bare Cu(111), one impact of a neutral 25 eV F atom, incident along the normal, on a line that passes 0.71 Å from Cu at the top and 1.90 Å from Cu at the top, slab at 0 K by r2SCAN molecular dynamics (remark: one trajectory, not a mean) => greatest depth of the F (below the host's highest atom, negative above it) -0.52 Å, closest approach of the projectile to any Cu atom 1.17 Å, greatest recoil energy of any of the slab's Cu atoms 10.11 eV